First-principles data

the reaction TiBr4* + H* → TiBr3* + HBr* on Si-terminated C49-TiSi2(021) (axes a < c < b)
functional: rev-vdW-DF2
remark: this method puts whole depositions too far uphill; the surface itself rearranges
reaction energy at infinite separation of the adsorbed species: 0.19 eV

reaction chain-C6* → CCCC* + C2* on Al-terminated γ-TiAl(110), chain-C6: a chain of bare carbon atoms
functional: optB88-vdW//rev-vdW-DF2
remark: not checked against measurements
reaction energy at infinite separation of the adsorbed species: 0.46 eV

decomposition of surface-bound Ru(CH2CHCHCH2) to surface-bound Ru(CH2CHCHCH) and H on Ru(0001) with 11.8 coadsorbed O atoms per nm², A = 1.02 nm²
functional: optB88-vdW//rev-vdW-DF2
remark: this method puts whole depositions too far uphill
reaction energy at infinite separation of the adsorbed species: 0.88 eV

glassy Si4O5N2, reaction Si-N + HF → Si-F + H-N of one molecule with one Si-N bond, lowest value found among bonds of this type
functional: r²SCAN+rVV10
remark: this method missed its lab check on reaction energies; a learned potential made the glass
energy of reaction from the separated gas molecule and glass, negative when energetically favored: -2.89 eV

splitting of chemisorbed TaCl4 into adsorbed TaCl3 and a chlorine adatom on Si-terminated TaSi2(10-12)
functional: optB88-vdW//rev-vdW-DF2
remark: this method puts whole depositions too far uphill; the surface itself rearranges
reaction energy at infinite separation of the adsorbed species: -0.76 eV

surface step IrF* + H* → Ir* + HF* on an Ir(111) surface
functional: r²SCAN+rVV10//rev-vdW-DF2
remark: this method puts whole depositions too far uphill
reaction energy at infinite separation of the adsorbed species: 1.68 eV

β-Si3N4(0001) terminated with 6.0 NH2/nm² and 6.0 NH/nm², etch step (*N)2(*NH)SiF + CHF3(g) → (*N)2SiF2 + *NH(CHF2) (CHF3 breaking the Si-N back bond (to *NH)), cell area 1.50 nm²
functional: rev-vdW-DF2//r²SCAN+rVV10
remark: not checked against measurements; other bonds change too
minimum ΔE_rxn over the sites sampled (separated reactants → product): 2.18 eV

CH3C(CH2)NH2* → CH3C(CH)NH2* + H* on Rh(111)
functional: rev-vdW-DF2
remark: not checked against measurements
reaction energy at infinite separation of the adsorbed species: -0.24 eV

a-SiO2 with a surface OH coverage of 4.1 per nm², reaction [C2H3O2]* + Ru(dmpd)2 → dmpd* + [C2H3O2]Ru(dmpd) (Ru(dmpd)2 = bis(2,4-dimethylpentadienyl)ruthenium) at a full inhibitor layer of acetic acid (bound by AcOH + OH* → C2H3O2* + H2O; 3.4 per nm²), less one molecule per cell,, supercell area of 1.45 nm²
functional: ωB97M-V//r²SCAN+rVV10
remark: not checked against measurements; one patch of a glass that a learned potential made; the slab has a lower form
overall reaction energy, separated reactants to separated products: 1.61 eV

splitting of chemisorbed Si3H8 into adsorbed SiH3SiHSiH3 and a hydrogen adatom on Si-terminated NiSi2(111)
functional: RPBE//rev-vdW-DF2
remark: not checked against measurements
reaction energy at infinite separation of the adsorbed species: -0.73 eV

the reaction C2H2* → 2 CH* on Si/Ti-terminated Ti5Si3(0001)
functional: rev-vdW-DF2
remark: not checked against measurements; the program warned about an electronic state
reaction energy at infinite separation of the adsorbed species: 0.47 eV

Si(100)-(2×1):H with one H per dimer atom, reaction Si(nPr)(OMe)3 → Si(nPr)(OMe)2* + OMe* (opening one of the surface's Si-Si bonds; Si(nPr)(OMe)3 = trimethoxy(propyl)silane), supercell area of 1.18 nm²
functional: HSE06-D3(BJ)//r²SCAN+rVV10
remark: not checked against measurements
final-state energy with products adsorbed, relative to reactants at infinite separation: -0.10 eV

clean W(110), reaction MoF6 → MoF4* + F* + F*, supercell area of 1.13 nm²
functional: rev-vdW-DF2//r²SCAN+rVV10
remark: not checked against measurements
ΔE, separated reactants → adsorbed products, annealed surface: -5.05 eV

splitting of chemisorbed N(CH3)2 into adsorbed CH3NCH2 and a hydrogen adatom on Al-terminated Al3Ta(110)
functional: rev-vdW-DF2
remark: not checked against measurements
reaction energy at infinite separation of the adsorbed species: 0.98 eV

amorphous WO3, OH coverage 4.1 nm⁻² (native WOx model), reaction O-H* + Ru(C6H6)(chd) → O-Ru(C6H6)(chd·H)* (Ru(C6H6)(chd) = (benzene)(1,3-cyclohexadiene)ruthenium), supercell area of 1.46 nm²
functional: rev-vdW-DF2//r²SCAN+rVV10
remark: not checked against measurements; one patch of a glass that a learned potential made
final-state energy with products adsorbed, relative to reactants at infinite separation: -0.99 eV

CH2CCHCCH* → CH2CCH* + CHC* on Mo(111)
functional: r²SCAN+rVV10//rev-vdW-DF2
remark: not checked against measurements
reaction energy at infinite separation of the adsorbed species: -1.06 eV

hydroxylated monoclinic ZrO2(001) surface with a bridging OH density of 7.5 nm⁻², reaction O-H* + O-Hf(NMe2)3* → (O)2Hf(NMe2)2* + HNMe2 (later ligand exchange; following O-H* + Hf(NMe2)4 → O-Hf(NMe2)3* + HNMe2; the grafted Hf is bonded to two O and one OH of the surface), surface supercell of 1.07 nm²
functional: HSE06-D3(BJ)//r²SCAN+rVV10
remark: not checked against measurements
ΔEr at the best site identified, products at infinite separation: 0.50 eV

acetylacetonate detachment step on Al–Co-terminated CoAl(110) (Al(N(CH3)2)2(acac)* → Al(N(CH3)2)2* + acac*), acac: acetylacetonate
functional: RPBE//rev-vdW-DF2
remark: this method puts whole depositions too far uphill
reaction energy at infinite separation of the adsorbed species: 0.23 eV

reaction (Cp)* → cyclo[CCHCHCHCH]* + H* on Si-terminated TiSi(210) (axes b < c < a)
functional: r²SCAN+rVV10//rev-vdW-DF2
remark: not checked against measurements
reaction energy at infinite separation of the adsorbed species: -0.07 eV

surface reaction C5H5* → cyclo[CCHCHCHCH]* + H* on RuAl(100) (Al termination)
functional: optB88-vdW//rev-vdW-DF2
remark: not checked against measurements
reaction energy at infinite separation of the adsorbed species: 0.32 eV

the reaction SiN(CH3)2* + H* → HN(CH3)2* + Si* on Ni-terminated δ-Ni2Si(100) (axes b < a < c)
functional: r²SCAN+rVV10//rev-vdW-DF2
remark: not checked against measurements; the surface itself rearranges
reaction energy at infinite separation of the adsorbed species: -0.13 eV

the reaction CH2C(C)NCHC* → CHC(C)NCHC* + H* on Ni(111)
functional: RPBE//rev-vdW-DF2
remark: not checked against measurements
reaction energy at infinite separation of the adsorbed species: 0.17 eV

CH3CH(CH2)CH3 transfer from Al(CH3CH(CH2)CH3)3F* to the Al/Rh-terminated RhAl(110) surface to give Al(CH3CH(CH2)CH3)2F* and CH3CH(CH2)CH3*
functional: r²SCAN+rVV10//rev-vdW-DF2
remark: this method puts whole depositions too far uphill
reaction energy at infinite separation of the adsorbed species: -0.64 eV

reaction Nb(N(CH3)2)2* → Nb(CH3NCH2)(N(CH3)2)* + H* on Si-terminated NbSi2(10-12)
functional: optB88-vdW//rev-vdW-DF2
remark: this method puts whole depositions too far uphill
reaction energy at infinite separation of the adsorbed species: -0.04 eV

surface dissociation step CH3CH2CH2CH* + * → CH3CH2CH2C* + H* on Co/Si-terminated CoSi(100)
functional: r²SCAN+rVV10//rev-vdW-DF2
remark: not checked against measurements; the slab's lower magnetic state isn't used
reaction energy at infinite separation of the adsorbed species: 0.15 eV

Br loss from adsorbed Mo(NH2)Br4 to give Mo(NH2)Br3* and Br* on β-Mo2N(001) with Mo/N termination
functional: rev-vdW-DF2
remark: this method puts whole depositions too far uphill
reaction energy at infinite separation of the adsorbed species: -0.92 eV

Cu2O(100) with 5.6 bridging OH per nm² (a model of copper's native oxide), carrying the product of O-H* + Ru(PhEt)(Et-chd) → O-Ru(PhEt)(Et-chd·H)*, reaction Ru(PhEt)(Et-chd·H)* + H2 → RuH(PhEt)(Et-chd·H)* + H* (with that H on an atom that held the fragment), supercell area of 1.43 nm²
functional: r²SCAN+rVV10
remark: not checked against measurements; a product has no bond to the surface, and might desorb; other bonds change too
final-state energy with products adsorbed, relative to reactants at infinite separation: -0.89 eV

surface dissociation step COH* + * → CO* + H* on N/Ti-terminated TiN(100)
functional: optB88-vdW//rev-vdW-DF2
remark: not checked against measurements
reaction energy at infinite separation of the adsorbed species: -0.95 eV

otherwise clean InP(001)-2×4 with mixed dimers, reaction CH3* + H* → CH4(g) (recombinative desorption) at the two atoms of one dimer (In-CH3 and P-H), 2.77 nm² cell
functional: r²SCAN+rVV10
remark: not checked against measurements
overall reaction energy, products separated: -0.11 eV
E_rxn, adsorbed final state, no desorption: -0.23 eV
desorption energy of the gaseous product: 0.12 eV

glassy MgSiO3, reaction Si-O + HF → Si-F + H-O of one molecule with one Si-O bond, local geometry of one site picked for a low-energy final state: 1.62 Å bond from the attacked Si (4 O ligands) to the leaving O (bound to 1 Si and 2 Mg, angles to the bond 91° and 170°)
functional: rev-vdW-DF2 on r²SCAN+rVV10 geometries
remark: the same calculation in r2SCAN+rVV10 missed its lab check on reaction energies; a learned potential made the glass; other bonds change too; the search is unsure in glasses with a metal; the molecule splits at another bond first
energy of reaction from the separated gas molecule and glass, negative when energetically favored: -1.20 eV

amorphous TiO2 with 4.1 OH per nm², reaction O-H* + Ti(NMe2)4 → O-Ti(NMe2)3* + HNMe2 (Ti(NMe2)4 = tetrakis(dimethylamido)titanium) at a full inhibitor layer of butanethiol (bound by BuSH + OH* → C4H9S* + H2O; 2.7 per nm²), 1.46 nm² cell
functional: rev-vdW-DF2//r²SCAN+rVV10
remark: not checked against measurements; a surface atom is drawn up, over an unknown barrier; one patch of a glass that a learned potential made
final-state energy with products adsorbed, relative to reactants at infinite separation: -1.25 eV

the reaction CH3CH2CH2CH2* → CH3CH2CH2CH* + H* on Al-terminated θ-CuAl2(001)
functional: rev-vdW-DF2
remark: not checked against measurements
reaction energy at infinite separation of the adsorbed species: 0.03 eV